Calculated properties

1. Cd3HgSeS2Te (Cm): LDA mixing energy relative to Cd3HgSe3Te and Cd3HgS3Te in the Cm structure -0.106 meV/atom